Computed values

SCAN predicts that InTlF$_6$ in R$\bar{3}$, No. 148 (at the lattice parameters of TlGaF$_6$) (remark: doubtful) has a hole conductivity effective mass (directional harmonic mean) of 1.874 m₀.

GGA-PBEsol predicts that Ba2BiTaO6 in R-3 (at 12 GPa) (remark: without LO-TO splitting) has a highest phonon wavenumber at q = 0 (without LO–TO splitting) of 828 cm⁻¹.

DFT-LDA predicts that HgCd$_3$Se$_4$ in R3m, No. 160 has an incompressibility of 65 GPa.

mBEEF predicts that Al$_4$Cu$_3$La$_2$Ge in P$\bar{4}$m2, No. 115 has a density of electronic states g(E) within roughly 0.2 eV on either side of the Fermi level of 0.393 states/eV per atom.

PET-MAD-S 1.6 (machine-learned potential) predicts that Pb2Hg2ZnSe5 in I-4m2 has a formation energy of -0.4 eV atom⁻¹.

HSE06 hybrid DFT predicts that CaSr$_2$B$_6$O$_{12}$ in R$\bar{3}$, No. 148 has an atomic volume of 12 Å³ per atom.

DFT-LDA predicts that IrPtBaSi$_2$ in I$\bar{4}$m2, No. 119 has a computed energy band gap of 0.0 eV.

GGA-PBEsol predicts that Cu$_3$WTi$_4$ in P4/mmm, No. 123 (biaxially strained by -3% in the (100) plane) has an atomic volume of 14 Å³ per atom.